Simulation summary

Crystal & Symmetry & Case & Method & Remark & Result \\
\hline
ordered GeS$_{0.25}$Te$_{0.75}$ & Cm, monoclinic & P$_{Te}$ defect (site 1 of 4), substituted fraction x = 1/12 & hybrid DFT (HSE06) & doubtful: it includes the strain energy of another functional's geometry & ΔE$_{sub}$ 0.81 eV \\
Sc3AsTe2 & C2/c & - & DFT (r2SCAN) & - & V/N 23.8 Å^3/atom \\
InSiTe$_3$ & - & sheet & HSEsol & - & conduction band minimum below the vacuum level 4.27 eV \\
La$_2$S$_3$ (lanthanum(III) sulfide) & C2/m, monoclinic & - & hybrid DFT (HSE06) & - & shortest nearest-neighbor distance 2.839 Å \\